r2SCAN+rVV10 gives a free-standing (110)-cut membrane of rutile-structured TiO₂ (P42/mnm) comprising 4 cationic layers (2×1 in-plane cell, uptake of 4 HF per face per 38 Å²) (remark: not checked against measurements) an E_surf (mean of both faces, relative to the crystal and free HF at 0 K) of -0.9 J/m^2 and an energy of adsorption on the initially bare film, per HF (negative when energetically favoured) of -1.043 eV.
one-shot HSE06 on r2SCAN+rVV10 orbitals and geometries gives a T-phase (P42/nmc) HfO₂ (110) film with 6 layers of metal ions and vacuum on both sides (indices referred to a 3.6 × 3.6 × 5.2 Å cell, 2 O adsorbed as peroxide per 26 Å² surface cell on each side) (remark: not checked against measurements) an E_surf (mean of both faces, relative to the crystal and free O2 at 0 K) of 2.0 J/m^2, an E − E_ref (ref.: bulk monoclinic P21/c with isolated O₂ at 0 K) of 702.9 meV per cation and a total energy of the corresponding bulk phase relative to the bulk m-phase (P21/c) of 155.5 meV per cation.